Computed values

According to DFT-HSE06, ClLu₃O₃S [R3̄m] has a calculated Eg (direct) of 4.35 eV.